1. hexagonal Ge<sub>2</sub>Ta<sub>4</sub>N<sub>3</sub> (P-6m2): DFT (r2SCAN) formation enthalpy -0.7 eV atom⁻¹
2. cubic Ru<sub>2</sub>ZnTe (Fm-3m): DFT (r2SCAN) ρ 10.92 g/cc, atomization energy per atom 4.01 eV atom⁻¹, total density of states (TDOS) at E<sub>F</sub> 0.185 per eV per atom
3. Ac3Bi2 (R-3m), (0001) surface: optB86b-vdW work function 3.1 eV
4. cubic Fe<sub>20</sub>Ga<sub>3</sub>B<sub>6</sub> (Fm-3m): DFT (r2SCAN) formation enthalpy -0.1 eV atom⁻¹
5. Ba3AlO3NH2 (Cmce), (101) surface: band alignment in G0W0 (on r²SCAN's bands) G0W0 ionization potential 3.86 eV, electron affinity χ at the G_0W_0 level -1.31 eV
6. NiMnO3 (R3c): r²SCAN+U K<sub>0</sub> 213 GPa
7. trigonal W<sub>7</sub>Sb<sub>4</sub>Se<sub>14</sub> (P-3): r²SCAN+D4 modulus of rigidity (G) 18 GPa, Young modulus 45 GPa
8. tetragonal KZr<sub>2</sub>N<sub>3</sub> (I4/mmm): DFT (r2SCAN) ρ 4.63 g/cc, energy relative to competing phases 8 meV atom⁻¹, atomization energy per atom 5.98 eV atom⁻¹
9. Tl2Se2O7 (C2/c), (100) surface: r²SCAN+rVV10 E<sub>vac</sub> − E<sub>VBM</sub> 7.0 eV
10. Li11CuMo6O24 (P1), (1-10) surface: DFT (r2SCAN) surface energy σ 0.5 J m-2
11. orthorhombic B<sub>4</sub>AsP<sub>3</sub> (Pmn2<sub>1</sub>): r²SCAN+rVV10 ρ 3.62 g/cc, atomization energy per atom 5.25 eV atom⁻¹
12. TlAgO2 (R-3m): DFT (r2SCAN) modulus of rigidity (G) 18 GPa, Young modulus 50 GPa